Simulation summary

Calculations on CoMoN2 (P63mc) with MS-PBEl yield a magnetization M of 0.66 μ_B/atom.

With r2SCAN+D3(BJ)-ATM, we obtain for Ti3AuN (No. 221) (+1% biaxial strain in the (001) plane) a magnetization M of 0.21 μ_B/atom.